Tl5Te2Cl (I4/mcm): theory against experiment

Formation energy
- calculated, r2SCAN+rVV10: -0.552 eV/atom
- calculated, r2SCAN: -0.562 eV/atom
- measured: -377.1 kJ/mol, or -0.4885 eV/atom (formation enthalpy, 298 K, EMF)